Simulation summary

Compound  Symmetry  Theory  Result
ordered LiMg0.5Zn0.5PdGa  P-4m2, #115  r²SCAN  density of electronic states at ε_F 0.28 per eV per atom
rubidium osmium oxide RbOs2O8  P-1, #2  r2SCAN+rVV10  magnetisation μ_0M 0.065 T; Fermi-level spin polarization 100 %
VCu2LaBa2O8  P4/mmm, #123  r²SCAN  minimum V–O interatomic distance 1.81 Å; minimum Cu–O interatomic distance 1.96 Å; minimum La–O interatomic distance 2.52 Å; minimum Ba–O interatomic distance 2.78 Å
C6H9ClINO  P21/c, #14  r2SCAN+rVV10  computed spin-orbit-corrected direct band-gap energy 3.85 eV
ordered Sc2In0.5Al0.5  P-6m2, #187  r²SCAN  d ln M/d ln V 0.32; bulk modulus B 72.0 GPa
Ti4FeSi  P4/mcc  r²SCAN  mean net atomic charge of Ti from Bader analysis 0.84 e; mean net atomic charge of Fe from Bader analysis -1.65 e; mean net atomic charge of Si from Bader analysis -1.70 e
CeOBr2  P21/m, #11  r2SCAN+rVV10  mean atomic volume 24.7 Å³ per atom
YNi2Al2 intermetallic  P4/nmm, #129  r²SCAN  reflectance at a wavelength of 450 nm 49 %; reflectance at a wavelength of 550 nm 58 %; reflectance at a wavelength of 633 nm 61 %; reflectance at a wavelength of 650 nm 61 %
PtGaCrO6  P42nm  HSE  computed band gap 0.00 eV
CrRh2Ir5  I4/mmm  r²SCAN  Curie point 581 K; mean-field transition temperature T_MF 734 K; Curie-Weiss temperature θ_CW 734 K; magnon bandwidth 249 meV
Ag8Zn2Ga  C2/m  r²SCAN  Ag 4d PDOS per atom integrated over occupied states 9.8; DOS-weighted average of E − E_F over occupied Ag 4d states -5.07 eV; Zn 3d PDOS per atom integrated over occupied states 10; DOS-weighted average of E − E_F over occupied Zn 3d states -7.73 eV; Ga 4s PDOS per atom integrated over occupied states 1.5; DOS-weighted average of E − E_F over occupied Ga 4s states -6.28 eV
NaCl-type mercury polonide  -  r2SCAN+rVV10  reflectance at a wavelength of 450 nm 77 %; reflectance at a wavelength of 550 nm 71 %; reflectance at a wavelength of 633 nm 66 %; reflectance at a wavelength of 650 nm 65 %
Au4Si  Im-3m  r²SCAN  free-carrier plasma frequency 1.31 eV; root mean square (RMS) electron velocity on the Fermi surface 4.18 ×10⁵ m/s; interconnect figure of merit ρλ 184 ×10⁻¹⁶ Ω m²
BaO2 (barium peroxide)  Cmce, #64  r²SCAN  DOS effective mass m_d* of the conduction band 4.5 mₑ; effective density of states in the conduction band at 300 K 2.4e+20 cm⁻³; energy separation to the next conduction band 0.02 eV; hole effective mass m_h* 6.6 mₑ; hole DOS effective mass 6.6 mₑ; valence-band effective DOS at 300 K 4.2e+20 cm⁻³
La2Pd3GaAl4  P-4m2  r²SCAN  E_form -0.83 eV/atom
strontium bismuth gallium sulfide Sr2BiGaS5  Cmc21, #36  HSE  computed band gap 2.29 eV
Ti2WAl  Fm-3m  r²SCAN  spectral position of the reflectivity minimum 400 nm; reflectance at the dip 47 %
SrAg2Ga6 intermetallic  Immm, #71  r²SCAN  mean atomic volume 20.6 Å³ per atom
barium magnesium silver antimonide Ba2MgAg3Sb4  P-4m2, #115  r2SCAN+rVV10  E_form -0.67 eV/atom
sodium bismuth telluride NaBiTe2  R-3m, #166  r2SCAN+rVV10  Bi 6s PDOS per atom integrated over occupied states 2.0; occupied Bi 6s band center relative to the valence band maximum -10.30 eV; Bi 6p PDOS per atom integrated over occupied states 2.5; Te 5s PDOS per atom integrated over occupied states 1.8; occupied Te 5s band center relative to the valence band maximum -10.13 eV; Te 5p PDOS per atom integrated over occupied states 4.7
lanthanum aluminum telluride La3AlTe6  Cmc21, #36  r2SCAN+rVV10  energy above the convex hull 30 meV atom⁻¹; cohesive energy 4.66 eV/atom; mass density 5.61 g/cm^3; SOC-corrected formation energy -1.508 eV/atom
Sc2MgPd2  P4/mbm  r²SCAN  bulk modulus 95 GPa
BaMg4 intermetallic  I4/mmm, #139  r²SCAN  maximum ρλ over the transport axes 21.0 ×10⁻¹⁶ Ω m²
Sc8RhGa3 intermetallic  P63mc, #186  r²SCAN  interband ε_2 at 3 eV 13; interband ε_2 at 5 eV 7.7